DFT results

AgMg2GeSe4 (space group I-42m) by r2SCAN+rVV10 (remark: metallic, and in good metals electrons carry most of the heat) => bulk over shear modulus 6.07, longitudinal sound speed 3.74 km/s, transverse sound speed 1.38 km/s, mean sound speed 1.56 km/s, Debye temperature 156 K, minimum lattice thermal conductivity 0.41 W/(m K)
C5H12N2O3 (space group P2/c, #13) by r2SCAN+rVV10 shifted to the HSE06 gap => onset of direct absorption at 1 per μm 7.26 eV, calculated onset above band gap 0.30 eV, onset of direct absorption at 10 per μm 7.36 eV, direct absorption at 589 nm 0.00 per μm, efficiency of an ideal solar cell 0.5 μm thick by direct absorption 0.0 %
Heusler LiNi2Ge by DFT (r2SCAN) => permittivity at 633 nm (ε1) -3.6, permittivity at 633 nm (ε2) 12
ScMoAl (space group Imma) by DFT (r2SCAN) => volume 18.0 Å³/atom
Pu2O2Cl (space group P-3m1, #164) by DFT (r2SCAN) => volume 19.1 Å³/atom
UIrPt4 (space group F-43m) by DFT (r2SCAN) => electrons per atom (filled shells, Pt 5d) 8.8, band centre from the Fermi level (filled shells, Pt 5d) -3.74 eV
Ag2ZnAl2 (space group C2/c, #15) by DFT (r2SCAN) => energy of formation 0.00 eV/atom
Na3SnCl6 (space group R3) by hybrid DFT (HSE06) => calculated band gap 0.97 eV